Calculated properties

layered hexagonal (held flat) AlN with Zn on 8.33% of the cation sites and Ti on 8.33% of the cation sites, clamped to the wurtzite phase's (0001) plane at +3% biaxial strain, one quasi-random Al40Zn4Ti4N48 cell by HSE06 on r2SCAN+rVV10 geometries (remark: this method missed its lab check) → theoretical energy band gap (counting any defect levels) 2.39 eV
monoclinic ZrO2 (P21/c), Mn on Zr's site, charge -1, spin 2, about C1 symmetry, nucleus: O with 1 Mn at 1.93 Å and 2 Zr at 2.06 Å, 1.93 Å from the atom with the most spin by r2SCAN on HSE06 geometries → oxygen-17 quadrupole coupling constant (QCC) -2.79 MHz, Voronoi atomic spin population ρ -0.006 electrons
initially clean GaAs(110) after adsorption of 8.9 Cl atoms per nm², removal of one surface atom as AsCl3(g), in-plane supercell area: 1.35 nm2 by RPBE//r2SCAN+rVV10 (remark: not checked against measurements; a rebuilt layer, which a real surface needn't reach; an upper bound) → lowest removal energy found among the sites, with any ligands supplied by the surface 1.64 eV
4H-SiC (P6_3mc), substitutional vanadium on the silicon site paired with substitutional magnesium on the silicon site, 4H polytype, charge +1, spin 1, on the hexagonal site of Si and the quasi-cubic site of Si, about Cs symmetry, nucleus: Si with 4 C at 1.84 to 1.88 Å, 1.84 Å from the atom with the most spin, mean of 2 alike by HSE06 (remark: the isotropic part lacks core polarization) → isotropic hyperfine interaction with the ²⁹Si nucleus 14.1 MHz, silicon-29 dipolar hyperfine coupling constant (A∥ − A_iso)/2 0.25 MHz
the aqueous oxidation of the Si-H bond of Si(SiH3)3-H (a cluster model of silicon) by HO2⁻, 2 further explicit waters, etchant at 1 mol/L, multistep oxidation by ωB97M-V/SMD//B3LYP-D4 (remark: this method missed its lab check; probably too high, as this functional overestimates saddles with a long O-O bond) → ΔG(25 °C) for separated reactants → TS2 (Si–H and O–O cleavage with H–O formation and H transfer) 98.5 kJ mol⁻¹
alpha-Al2O3, substitutional carbon on the oxygen site paired with substitutional carbon on the oxygen site, charge +1, spin 1/2, about C1 symmetry, nucleus: Al with 5 O at 1.84 to 2.02 Å and 1 C at 2.10 Å, 3.0 Å from the atom with the most spin by DD-PBE0 on HSE06 geometries → quadrupole coupling constant CQ(²⁷Al) -3.37 MHz, Voronoi atomic spin population ρ 0.068 electrons
hydroxyl-terminated wurtzite ZnO(0001) with bridging OH at a surface density of 5.6 nm⁻², C atom (in C4H10AlO; bonded to 3 H and Al) of the adsorbed product of the step O-H* + AlMe2(OiPr) → O-AlMe(OiPr)* + CH4, coverage 0.92 × 10¹⁴ cm⁻² by r2SCAN ΔSCF on r2SCAN+rVV10 geometries (remark: its lab check passed, but had no case like this; the slab has an unscreened polarization field; the slab's own field lowers the top's lines by roughly 0.2 eV against the substrate's; the product may have lower forms) → C 1s binding energy (referenced to the vacuum level of the adsorbate-free surface, calibrated to one measured line) 286.68 eV
In-Ga-Zn oxide (amorphous, 1:1:2 metal atomic ratio), Zn atom (neighbours O at 1.88, 1.93 and 2.10 Å; H at 1.80 Å; nearest metal In at 2.75 Å; 1.8 Å from the defect) at an O vacancy holding one H (charge 0; as H on metal; the missing O was bonded to 3 In and 1 Zn; nearest metals Zn at 1.9 Å, In at 2.0 Å, In at 2.3 Å, In at 2.6 Å and Zn at 3.7 Å) by LAK on r2SCAN geometries (remark: not checked against measurements; a learned potential made the glass; it may ionize in a larger cell; the isotropic part lacks core polarization; this form is never the stable one in HSE06) → isotropic part of the ⁶⁷Zn hyperfine interaction 38.2 MHz, ⁶⁷Zn hyperfine principal value (smallest in magnitude) 33.3 MHz, intermediate-magnitude principal value of the ⁶⁷Zn hyperfine tensor 37.1 MHz, zinc-67 principal hyperfine parameter A of largest magnitude 44.1 MHz
monoclinic HfO2 (P2_1/c), substitutional silicon on the hafnium site paired with substitutional magnesium on the hafnium site, charge -1, spin 1/2, about C1 symmetry, nucleus: Hf with 7 O at 2.03 to 2.33 Å, 3.51 Å from the atom with the most spin by HSE06 (remark: this charge is never the stable one) → Voronoi atomic spin population ρ -0.001 electrons, atomic d spin population ρd (PAW sphere) -0.001 electrons
(101)-oriented α-cristobalite SiO2 with a single-silanol surface concentration of 4.9 × 10¹⁴ cm⁻², C atom (in C7H9MgO3; bonded to H, 2 C and Mg) of the adsorbed product of the step O-Mg(EtCp)* + O3 → O-Mg(EtCpO3)* (earlier: Mg(EtCp)2 binds at O-H and loses EtCp as EtCpH), coverage 0.61 × 10¹⁴ cm⁻² by PBEsol ΔSCF on r2SCAN+rVV10 geometries (remark: its lab check passed, but had no case like this; the product may have lower forms) → C 1s binding energy (referenced to the vacuum level of the adsorbate-free surface, calibrated to one measured line) 288.87 eV
amorphous oxide of In and Ga in the atomic ratio 2:1, In atom (bonded to 5 O; 3.76 Å from the defect) at interstitial H (charge -1; as H on metal; nearest metals In at 1.8 Å, Ga at 2.5 Å, Ga at 2.8 Å, Ga at 2.9 Å and Ga at 3.0 Å) by HSE06 on r2SCAN geometries (remark: such values missed their lab check, which had only other elements; a learned potential made the glass; usually not the lowest form at this charge; includes a lasting rearrangement of the glass) → ¹¹⁵In C_Q 194 MHz
bare Rh(111) surface, ordered monolayer of the carboxylic acid C7H5F9O2 (R-COOH → RCOO* + ½ H2, R = 1H,1H,2H,2H-perfluorohexyl), packing density 2.3 molecules/nm², 1 per supercell by rev-vdW-DF2 (remark: not checked against measurements) → energy of reaction per attached molecule starting from the unfunctionalised substrate and the gas (negative if downhill) -1.21 eV, reaction energy per unit area relative to the uncoated surface and gas-phase molecules (negative = favorable) -2.8 eV/nm², Φ_bare 5.46 eV